Within r²SCAN, a Ga atom (bonded to 4 O; 3.17 Å from the defect) at interstitial H (charge -1; as H on metal; nearest metals Ga at 1.5 Å, In at 3.0 Å, Ga at 3.2 Å, Ga at 3.4 Å and Ga at 3.5 Å) in low-density non-crystalline InGaZnO4 (mass density 4.75 g/cm³) (remark: not checked against measurements; a learned potential made the glass; usually not the lowest form at this charge; without the cell's charged background, about 0.2 eV higher per unit of positive charge; with the core hole its sign may differ) is found to have an initial-state Ga 1s core-level binding energy shift relative to the Ga average in the defect-free film of -0.36 eV and a defect-induced initial-state shift in the Ga 1s binding energy of the same atom of -0.06 eV.

Within LAK on r2SCAN geometries, an O atom (bonded to 3 In and 1 Ga; 3.46 Å from the defect) at an O vacancy (charge +2; the missing O was bonded to 2 In and 2 Ga; nearest metals In at 2.2 Å, Ga at 2.2 Å, Ga at 2.3 Å, In at 2.4 Å and In at 3.0 Å) in amorphous oxide with a metal composition of In:Ga:Zn = 3:2:1 (remark: such values missed their lab check; a learned potential made the glass; includes a lasting rearrangement of the glass) is found to have a ¹⁷O quadrupole coupling constant (C_Q) of -1.34 MHz.

an adsorbed Al atom on Al-terminated RhAl(210) (CsCl structure) (ideal cut, lowest-energy termination) was studied in r²SCAN (remark: not checked against measurements; uses lower magnetic states in which it wasn't relaxed), where its effective formation energy for the stoichiometric composition of the bulk at 300 °C, relative to that bulk equals 1.38 eV.

The reaction O-H* + SiMe3(OMe) → O-SiMe3* + MeOH (first ligand exchange) on amorphous SiO2 surface with an OH density of 4.1 nm⁻² (1.45 nm² cell) was studied in r2SCAN+rVV10 (remark: one patch of a glass that a learned potential made), where its transition-state interatomic distance of the H–O bond made in the reaction equals 0.98 Å, its transition-state interatomic distance of the Si–O bond made in the reaction equals 2.12 Å, its transition-state interatomic distance of the O–H bond broken in the reaction equals 1.84 Å, its transition-state interatomic distance of the Si–O bond broken in the reaction equals 1.86 Å and its lower bound on the size of the imaginary frequency along the reaction coordinate at the TS equals 122 cm-1.

Within PBEsol, wurtzite Al0.67Sc0.33N containing 2.08 at.% boron relative to total cations (stress-free, one quasi-random Al31Sc16BN48 cell, single domain) (remark: not checked against measurements) is found to have a C11 of 291 GPa, a C12 of 147 GPa, a C13 of 132 GPa, a C33 of 184 GPa and a C44 of 98 GPa.

Within r2SCAN+rVV10, (Zn, Si)-codoped w-GaN with Zn on 4.17% and Si on 4.17% of cation sites (stress-free, one quasi-random Ga44Zn2Si2N48 cell) (remark: this method missed its lab check) is found to have an ion-clamped dielectric constant perpendicular to c of 5.35 and an ε∞ parallel to c of 5.52.

An O atom (neighbours Ga at 1.86 Å (which has 4 O), Ga at 1.95 Å (5 O), Ga at 1.99 Å (3 O); 2.07 Å from the defect) at an O vacancy holding two H (charge 0; as two H on metals; the missing O was bonded to 3 Ga; nearest metals Ga at 1.6 Å, Ga at 2.2 Å, Ga at 3.1 Å, Zn at 3.2 Å and Ga at 3.3 Å) in amorphous GaZnO_x (Ga/Zn = 2/1) was studied in r²SCAN (remark: such values missed their lab check; a learned potential made the glass), where its ¹⁷O quadrupole coupling constant (C_Q) equals 6.18 MHz and its ηQ equals 0.35.

w-Al0.67Sc0.33N with 6.25% Si and 2.08% compensating vacancies on the cation sublattice (stress-free, one quasi-random Al28Sc16Si3N48 cell) was studied in HSE06, where its low-frequency dielectric constant for E ⊥ c, clamped cell equals 9.50 and its static dielectric tensor component ε33 at fixed strain equals 12.87.

The band of the Hf-Cl stretch of Cl bonded to Hf (one mode per cell) at the reacting site after the step HfCl4 → HfCl3* + Cl* on pristine Ru(0001) slab (1.0 nm² cell) was studied in rev-vdW-DF2 (remark: not checked against measurements; the product may have lower forms), where its infrared intensity per cell for polarization perpendicular to the surface equals 19 km/mol.

the antiphase boundary on (1 1 0) with displacement vector 1/2[1 -1 0] in L12 Al3Sc was studied in r²SCAN (remark: not checked against measurements), where its APB formation energy per unit area equals 0.633 J/m².

gaseous PtO(OH)⁺ (singlet, cation of: hydroxooxoplatinum) was studied in ωB97X-D3(BJ), where its zero-point energy equals 0.435 eV.

Within r²SCAN, an O atom (bonded to 2 Ga and 1 Zn; 3.07 Å from the defect) (the higher in coupling of 2 such) at an O vacancy holding one H (charge +1; as H on metal; the missing O was bonded to 1 In and 2 Ga; nearest metals Ga at 1.8 Å, In at 2.2 Å, Ga at 2.9 Å, Ga at 3.4 Å and Ga at 3.6 Å) in amorphous In-Ga-Zn oxide (In:Ga:Zn = 2:3:1) (remark: such values missed their lab check; a learned potential made the glass; includes a lasting rearrangement of the glass) is found to have a ¹⁷O quadrupole coupling constant (C_Q) of 5.78 MHz and a ηQ of 0.55.